{"formula": "the asymmetric 64° grain boundary (-2 1 -15)/(6 -3 5) in D022 Al3Ti", "xc": "LAK + Landauer transport", "remark": "the same calculation in r2SCAN missed its lab check on pure metals' clean boundaries; a form of nearly equal energy has another resistance", "specific resistance [fΩ m²]": 2.85, "mean electron reflection probability (incident from the (-2 1 -15) grain) [%]": 58.9, "mean electron reflection probability (incident from the (6 -3 5) grain) [%]": 60.3, "Landauer conductance per area [×10¹⁵ S/m²]": 0.2088}
{"formula": "asymmetric 45° (-2 0 1)/(-9 1 2) boundary in a θ-CuAl2 bicrystal", "xc": "r2SCAN + Landauer transport", "remark": "this method missed its lab check on pure metals' clean boundaries", "specific resistance [fΩ m²]": 0.927, "mean electron reflection probability (incident from the (-2 0 1) grain) [%]": 46.6, "mean electron reflection probability (incident from the (-9 1 2) grain) [%]": 46.1, "Landauer conductance per area [×10¹⁵ S/m²]": 0.5004}
{"formula": "(1 1 -2 10)[1-100] symmetric tilt GB in hcp Ru", "xc": "LAK + Landauer transport", "remark": "the same calculation in r2SCAN missed its lab check", "specific resistance [fΩ m²]": 0.765, "mean electron reflection probability [%]": 57.2, "Landauer conductance per area [×10¹⁵ S/m²]": 0.7472}
{"formula": "the asymmetric 61.9° grain boundary (1 -5 5)/(-7 -1 1) (Σ17) in bcc W", "xc": "PBEsol + Landauer transport", "remark": "the same calculation in r2SCAN missed its lab check; a lower structure may exist", "specific resistance [fΩ m²]": 1.46, "mean electron reflection probability (incident from the (1 -5 5) grain) [%]": 55.9, "mean electron reflection probability (incident from the (-7 -1 1) grain) [%]": 58.7, "Landauer conductance per area [×10¹⁵ S/m²]": 0.3937}
{"formula": "Σ13 (31-40) twin boundary in WC-type MoP", "xc": "LAK + Landauer transport", "remark": "the same calculation in r2SCAN missed its lab check on pure metals' clean boundaries", "specific resistance [fΩ m²]": 3.91, "mean electron reflection probability [%]": 69.6, "Landauer conductance per area [×10¹⁵ S/m²]": 0.1779}
{"formula": "asymmetrical tilt boundary (0 1 -1)/(-4 5 -1) in face-centered cubic rhodium, tilt axis [111], misorientation 49.1°", "xc": "r2SCAN + Landauer transport", "remark": "this method missed its lab check; a form of nearly equal energy has another resistance", "specific resistance [fΩ m²]": 0.410, "mean electron reflection probability (incident from the (0 1 -1) grain) [%]": 48.4, "mean electron reflection probability (incident from the (-4 5 -1) grain) [%]": 49.1, "Landauer conductance per area [×10¹⁵ S/m²]": 1.189}
{"formula": "the Σ25 (534)[11-2] symmetric tilt grain boundary in fcc Al", "xc": "PBEsol + Landauer transport", "remark": "the same calculation in r2SCAN missed its lab check", "specific resistance [fΩ m²]": 0.323, "mean electron reflection probability [%]": 32.2, "Landauer conductance per area [×10¹⁵ S/m²]": 0.9975}
{"formula": "Σ73 (981)[-111] symmetric tilt grain boundary in fcc Ir", "xc": "LAK + Landauer transport", "remark": "the same calculation in r2SCAN missed its lab check; a lower structure may exist", "specific resistance [fΩ m²]": 0.401, "mean electron reflection probability [%]": 44.3, "Landauer conductance per area [×10¹⁵ S/m²]": 1.105}
{"formula": "C54 TiSi2(001) / 7 atomic planes of N-terminated rock-salt TiN(111) / C54 TiSi2(001) junction", "case": "layers given bottom to top with 3, 7 and 3 surface cells, strained no more than 3%, close-packed directions each rotated from the preceding crystal's by 18° then 18°, cell chosen with a < b < c", "xc": "LAK + Landauer transport", "remark": "the same calculation in r2SCAN missed its lab check on sharp joins of pure metals; an idealized interface", "specific resistance [fΩ m²]": 3.04, "mean electron reflection probability [%]": 62.4, "Landauer conductance per area [×10¹⁵ S/m²]": 0.2054}
{"formula": "Mo-terminated A15 Mo3Al(001) / 8.2 F atoms per nm² / AlMo2-terminated A15 Mo3Al(001) junction", "case": "sequence from the lowest layer up, close-packed atomic rows parallel to each other", "xc": "r2SCAN + Landauer transport", "remark": "this method missed its lab check on sharp joins of pure metals; an idealized interface; it has moments that may be an artifact; a lower structure may exist", "specific resistance [fΩ m²]": 3.18, "mean electron reflection probability [%]": 64.2, "Landauer conductance per area [×10¹⁵ S/m²]": 0.2020}
{"formula": "the C40 TaSi2(0001) / 6.7 O atoms per nm² / C40 TaSi2(0001) junction", "case": "listed from the bottom up, close-packed rows parallel", "xc": "r2SCAN + Landauer transport", "remark": "this method missed its lab check on sharp joins of pure metals; an idealized interface; a lower structure may exist", "specific resistance [fΩ m²]": 6.57, "mean electron reflection probability [%]": 69.1, "Landauer conductance per area [×10¹⁵ S/m²]": 0.1052}
{"formula": "Cu-Cu contact between fcc (111) faces with interfacial F at 12 at/nm²", "case": "aligned leads with parallel close-packed rows, layers given bottom to top", "xc": "LAK + Landauer transport", "remark": "the same calculation in r2SCAN missed its lab check on sharp joins of pure metals; an idealized interface", "specific resistance [fΩ m²]": 8.00, "mean electron reflection probability [%]": 89.9, "Landauer conductance per area [×10¹⁵ S/m²]": 0.1124}
{"formula": "Σ11 (441)/(-2-25)[1-10] asymmetric tilt grain boundary in CsCl-type RuAl", "xc": "LAK + Landauer transport", "remark": "the same calculation in r2SCAN missed its lab check on pure metals' clean boundaries", "specific resistance [fΩ m²]": 1.40, "mean electron reflection probability (incident from the (441) grain) [%]": 65.7, "mean electron reflection probability (incident from the (-2-25) grain) [%]": 65.3, "Landauer conductance per area [×10¹⁵ S/m²]": 0.4668}
{"formula": "bcc Mo(110) / FeB-type HfSi(010) junction", "case": "bottom-up sequence, lattice matching 10:2 (surface cells), largest strain 2.8%, in-plane rotation of close-packed rows 4° per successive crystal", "xc": "r2SCAN + Landauer transport", "remark": "this method missed its lab check on sharp joins of pure metals; an idealized interface; may not be converged; a lower structure may exist", "specific resistance [fΩ m²]": 6.08, "mean electron reflection probability (incident from the lower Mo) [%]": 89.6, "mean electron reflection probability (incident from the upper HfSi) [%]": 54.1, "Landauer conductance per area [×10¹⁵ S/m²]": 0.1183}
{"formula": "the C11b WSi2(110) / 7.1 F atoms per nm² / C11b WSi2(110) junction", "case": "listed from the bottom up, close-packed rows parallel", "xc": "r2SCAN + Landauer transport", "remark": "this method missed its lab check on sharp joins of pure metals; an idealized interface; sensitive to the cell, as the crystal has few channels; a lower structure may exist", "specific resistance [fΩ m²]": 12.6, "mean electron reflection probability [%]": 62.4, "Landauer conductance per area [×10¹⁵ S/m²]": 0.04955}
{"formula": "the Σ3 (112)[1-10] symmetric tilt grain boundary in L12 Al3Sc", "xc": "PBEsol + Landauer transport", "remark": "the same calculation in r2SCAN missed its lab check on pure metals' clean boundaries", "specific resistance [fΩ m²]": 1.73, "mean electron reflection probability [%]": 49.5, "Landauer conductance per area [×10¹⁵ S/m²]": 0.2852}
{"formula": "Σ83 (119)[1-10] symmetric tilt grain boundary in rock-salt TiN", "xc": "PBEsol + Landauer transport", "remark": "the same calculation in r2SCAN missed its lab check on pure metals' clean boundaries", "specific resistance [fΩ m²]": 1.71, "mean electron reflection probability [%]": 66.2, "Landauer conductance per area [×10¹⁵ S/m²]": 0.3864}
{"formula": "asymmetric 70.5° tilt grain boundary about [110], (0 0 1)/(-2 2 1) in bcc Mo", "xc": "LAK + Landauer transport", "remark": "the same calculation in r2SCAN missed its lab check; a form of nearly equal energy has another resistance", "specific resistance [fΩ m²]": 0.915, "mean electron reflection probability (incident from the (0 0 1) grain) [%]": 53.0, "mean electron reflection probability (incident from the (-2 2 1) grain) [%]": 50.8, "Landauer conductance per area [×10¹⁵ S/m²]": 0.5674}
{"formula": "Σ59 (3 3 10)[1-10] symmetric tilt grain boundary in bcc Nb", "xc": "PBEsol + Landauer transport", "remark": "the same calculation in r2SCAN missed its lab check", "specific resistance [fΩ m²]": 0.734, "mean electron reflection probability [%]": 58.6, "Landauer conductance per area [×10¹⁵ S/m²]": 0.7988}
{"formula": "bcc Mo(110) / 44.3 O atoms per nm² / bcc W(110) junction", "case": "listed bottom to top, strain ≤ 0.3%, close-packed rows parallel", "xc": "LDA + Landauer transport", "remark": "the same calculation in r2SCAN missed its lab check on sharp joins of pure metals; an idealized interface; its magnetic state is unsure; a lower structure may exist", "specific resistance [fΩ m²]": 6.13, "mean electron reflection probability (incident from the lower Mo) [%]": 88.3, "mean electron reflection probability (incident from the upper W) [%]": 84.7, "Landauer conductance per area [×10¹⁵ S/m²]": 0.1412}
{"formula": "asymmetric 90° grain boundary (1 0 0)/(0 1 0) in δ-Ni2Si", "xc": "LAK + Landauer transport", "remark": "the same calculation in r2SCAN missed its lab check on pure metals' clean boundaries; a form of nearly equal energy has another resistance; may not be converged", "specific resistance [fΩ m²]": 2.40, "mean electron reflection probability (incident from the (1 0 0) grain) [%]": 61.6, "mean electron reflection probability (incident from the (0 1 0) grain) [%]": 59.8, "Landauer conductance per area [×10¹⁵ S/m²]": 0.2530}
{"formula": "asymmetric 48.9° grain boundary (1 -4 0)/(-10 -2 7) (Σ51) in CsCl-type IrAl", "xc": "PBEsol + Landauer transport", "remark": "the same calculation in r2SCAN missed its lab check on pure metals' clean boundaries; may not be converged", "specific resistance [fΩ m²]": 8.01, "mean electron reflection probability (incident from the (1 -4 0) grain) [%]": 73.1, "mean electron reflection probability (incident from the (-10 -2 7) grain) [%]": 72.3, "Landauer conductance per area [×10¹⁵ S/m²]": 0.09066}
{"formula": "substitutional Al on the Ni site at the 52.2° Σ75 (3 -4 0)/(2 -11 10) asymmetric grain boundary in CsCl-type NiAl", "case": "lowest-energy candidate structure, antisites per unit area: 6.5 nm⁻²", "xc": "PBEsol + Landauer transport", "remark": "the same calculation in r2SCAN missed its lab check on pure metals' clean boundaries; may depend on the cell's size; may not be converged", "specific resistance [fΩ m²]": 0.932, "mean electron reflection probability (incident from the (3 -4 0) grain) [%]": 48.9, "mean electron reflection probability (incident from the (2 -11 10) grain) [%]": 49.3, "Landauer conductance per area [×10¹⁵ S/m²]": 0.5266}
{"formula": "Σ13 (431)[-111] symmetric tilt grain boundary in fluorite NiSi2", "xc": "PBEsol + Landauer transport", "remark": "the same calculation in r2SCAN missed its lab check on pure metals' clean boundaries", "specific resistance [fΩ m²]": 3.23, "mean electron reflection probability [%]": 65.5, "Landauer conductance per area [×10¹⁵ S/m²]": 0.2028}
{"formula": "Ru(0001)/a-TiN/Ru(0001) sandwich with a roughly 10 Å melt-quenched TiN layer between hcp Ru electrodes", "case": "most stable of 3 small samples, stacking sequence given bottom to top, close-packed rows aligned", "xc": "PBEsol + Landauer transport", "remark": "the same calculation in r2SCAN missed its lab check on sharp joins of pure metals; a learned potential made the glass", "specific resistance [fΩ m²]": 3.98, "mean electron reflection probability [%]": 87.0, "Landauer conductance per area [×10¹⁵ S/m²]": 0.2188}
{"formula": "(22-41) twin boundary in WC-type WC", "xc": "r2SCAN + Landauer transport", "remark": "this method missed its lab check on pure metals' clean boundaries", "specific resistance [fΩ m²]": 13.9, "mean electron reflection probability [%]": 79.1, "Landauer conductance per area [×10¹⁵ S/m²]": 0.05691}
{"formula": "fcc Ir(111) / ~10 Å melt-quenched TiN / fcc Ir(111) junction", "case": "lowest-E of 3 small samples, bottom → top, close-packed rows ∥, leads aligned", "xc": "LAK + Landauer transport", "remark": "the same calculation in r2SCAN missed its lab check on sharp joins of pure metals; a learned potential made the glass; the film is partly ordered", "specific resistance [fΩ m²]": 5.54, "mean electron reflection probability [%]": 91.2, "Landauer conductance per area [×10¹⁵ S/m²]": 0.1646}
{"formula": "melt-quenched W5Si3 interlayer about 10 Å thick between bcc W(110) electrodes", "case": "most stable of 3 small samples, stacking sequence given bottom to top, close-packed rows aligned", "xc": "LAK + Landauer transport", "remark": "the same calculation in r2SCAN missed its lab check on sharp joins of pure metals; a learned potential made the glass; the film has at least partly crystallized", "specific resistance [fΩ m²]": 3.53, "mean electron reflection probability [%]": 71.2, "Landauer conductance per area [×10¹⁵ S/m²]": 0.2015}
{"formula": "W-terminated WC-type WC(0001) / bcc Mo(110) junction", "case": "lowest layer listed first, 14 and 15 surface cells matched, strain within 1.1%, close-packed rows parallel", "xc": "LAK + Landauer transport", "remark": "the same calculation in r2SCAN missed its lab check on sharp joins of pure metals; an idealized interface; sensitive to the cell, as the crystal has few channels", "specific resistance [fΩ m²]": 6.75, "mean electron reflection probability (incident from the lower WC) [%]": 44.6, "mean electron reflection probability (incident from the upper Mo) [%]": 91.0, "Landauer conductance per area [×10¹⁵ S/m²]": 0.1005}
{"formula": "Rh(111)/Ir(111) interface between fcc Rh and fcc Ir", "case": "listed bottom to top, strain ≤ 0.6%, close-packed rows parallel", "xc": "LAK + Landauer transport", "remark": "the same calculation in r2SCAN missed its lab check; an idealized interface", "specific resistance [fΩ m²]": 0.0795, "mean electron reflection probability (incident from the lower Rh) [%]": 21.2, "mean electron reflection probability (incident from the upper Ir) [%]": 6.49, "Landauer conductance per area [×10¹⁵ S/m²]": 1.743}
{"formula": "the bcc Mo(110) / 7 atomic planes of bcc Ta(110) / bcc Mo(110) junction", "case": "listed from the bottom up, strained by up to 3.1%, close-packed rows parallel", "xc": "LAK + Landauer transport", "remark": "the same calculation in r2SCAN missed its lab check on sharp joins of pure metals; an idealized interface", "specific resistance [fΩ m²]": 0.814, "mean electron reflection probability [%]": 46.8, "Landauer conductance per area [×10¹⁵ S/m²]": 0.5751}
{"formula": "(10-13)[1-210] symmetric tilt grain boundary in AlB2-type TiB2", "xc": "r2SCAN + Landauer transport", "remark": "this method missed its lab check on pure metals' clean boundaries", "specific resistance [fΩ m²]": 4.20, "mean electron reflection probability [%]": 56.3, "Landauer conductance per area [×10¹⁵ S/m²]": 0.1339}